At the one-shot HSE06 on r²SCAN+rVV10 orbitals and geometries level, a free-standing (101) slab of tetragonal (P42/nmc) Hf0.5Zr0.5O2 with 3 cation layers (3.6 × 3.6 × 5.2 Å indexing cell, Hf,Zr alternating planes, laterally relaxed, areas of the bulk-cut cell, bare) (remark: this method missed its lab check; the k-mesh can miss a band edge) shows a depth of the bulk valence band maximum below the higher of the two surface vacuum levels of 8.30 eV and an IP (bulk VBM, lower-vacuum-level side) of 8.27 eV.